First-principles data

- clean Cu(111), reaction [C4H9S]* + Hf(NMe2)4 → NMe2* + [C4H9S]Hf(NMe2)3* (Hf(NMe2)4 = tetrakis(dimethylamido)hafnium) at a full inhibitor layer of diethyl sulfide (bound by Et2S → C4H9S* + ½ H2; 2.7 per nm²), supercell area 1.48 nm², p$_{gas}$ = 10 Pa: transition-state theory on r2SCAN+rVV10 (remark: not checked against measurements; with estimated vibrations) log₁₀ of the Arrhenius prefactor for the surface reaction starting from the adsorbed state, in s⁻¹, at 250 °C 9.9, log10 of the rate constant from the adsorbed state in s⁻¹ at 250 °C -8.8
- amorphous SiO$_2$ film surface with an areal OH density of 4.1/nm², reaction [C7H17NO2Si]H* + Ru(EtCp)2 → [C7H17NO2Si]Ru(EtCp)* + EtCpH (Ru(EtCp)2 = bis(ethylcyclopentadienyl)ruthenium) at a full inhibitor layer of (3-aminopropyl)triethoxysilane (bound by APTES + H* → SiC7H18NO2* + C2H6O; 1.4 per nm²), less one molecule per cell,, supercell area 1.45 nm², p$_{gas}$ = 10 Pa: transition-state theory on r2SCAN+rVV10 (remark: not checked against measurements; an unconfirmed saddle; one patch of a glass that a learned potential made; the slab has a lower form; with estimated vibrations) log₁₀ of the Arrhenius prefactor for the surface reaction starting from the adsorbed state, in s⁻¹, at 250 °C 11.1, log10 of the rate constant from the adsorbed state in s⁻¹ at 250 °C -17.7
- clean Ru(0001), reaction [C4H9N]H* + Ru(EtCp)2 → [C4H9N]Ru(EtCp)* + EtCpH (Ru(EtCp)2 = bis(ethylcyclopentadienyl)ruthenium) at a full inhibitor layer of butylamine (bound by BuNH2 → C4H10N* + ½ H2; 2.5 per nm²), supercell area 1.57 nm², p$_{gas}$ = 10 Pa: transition-state theory on r2SCAN+rVV10 (remark: not checked against measurements; an unconfirmed saddle; with estimated vibrations) log₁₀ of the Arrhenius prefactor for the surface reaction starting from the adsorbed state, in s⁻¹, at 250 °C 12.8, log10 of the rate constant from the adsorbed state in s⁻¹ at 250 °C -12.4
- clean W(110), reaction TaCl5 → TaCl5* (between the inhibitors) at a full inhibitor layer of (dimethylamino)trimethylsilane (bound by SiMe3(NMe2) → SiC5H14N* + ½ H2; 2.0 per nm²), supercell area 1.48 nm², p$_{gas}$ = 10 Pa: transition-state theory on r2SCAN+rVV10 (remark: not checked against measurements; from a constrained structure, not a true saddle; the inhibitors move aside, over an unknown barrier; the top may be a constrained point on the way into the layer; with estimated vibrations) log₁₀ of the Arrhenius prefactor for the surface reaction starting from the adsorbed state, in s⁻¹, at 400 °C 13.6, log10 of the rate constant from the adsorbed state in s⁻¹ at 400 °C 10.7